{"formula": "HfGeTe", "sg": "P4/nmm", "xc": "r²SCAN", "high-energy cut-off of the phonon spectrum [meV]": 28}
{"formula": "Ca2HfS4", "sg": "Cmmm", "case": "conduction-band electrons", "xc": "HSE06 + SOC", "absolute Seebeck coefficient S(T = 900 K) at doping level N = 1e+18 cm⁻³ [uV/K]": -657, "absolute Seebeck coefficient S(T = 900 K) at doping level N = 1e+19 cm⁻³ [uV/K]": -460, "absolute Seebeck coefficient S(T = 900 K) at doping level N = 1e+20 cm⁻³ [uV/K]": -270, "absolute Seebeck coefficient S(T = 900 K) at doping level N = 1e+21 cm⁻³ [uV/K]": -112}
{"formula": "Cd3(BO3)2", "sg": "Pnnm", "case": "holes", "xc": "HSE06 + SOC", "absolute Seebeck coefficient S(T = 300 K) at doping level N = 1e+18 cm⁻³ [uV/K]": 564, "absolute Seebeck coefficient S(T = 300 K) at doping level N = 1e+19 cm⁻³ [uV/K]": 367, "absolute Seebeck coefficient S(T = 300 K) at doping level N = 1e+20 cm⁻³ [uV/K]": 181, "absolute Seebeck coefficient S(T = 300 K) at doping level N = 1e+21 cm⁻³ [uV/K]": 58}
{"formula": "BaInO3", "sg": "Pm-3m", "xc": "r²SCAN", "scattering efficiency of the strongest Raman line [×10⁻⁹ per cm per sr]": 0, "Raman scattering efficiency integrated over the whole spectrum [×10⁻⁹ per cm per sr]": 0}